## vitreous Ta₃N₅, reaction Ta-N + HBr → Ta-Br + H-N of one molecule with one Ta-N bond, post-reaction structure, one 2 Å bond selected for a low transition state, 5 N on the attacked Ta, 3 Ta on the leaving N, angles to that bond at N of 113° and 137°
r²SCAN+rVV10 results
remark: a learned potential made the glass; other bonds change too; the molecule splits at another bond first; the attacked bond doesn't fully break
separation between the Ta under attack and the departing N: 2.17 Å
Ta–Br_mol distance at the attacked Ta: 3.09 Å
Br(molecule)–H(transferred) distance: 2.84 Å
distance between the leaving-group nitrogen and the transferring hydrogen: 1.05 Å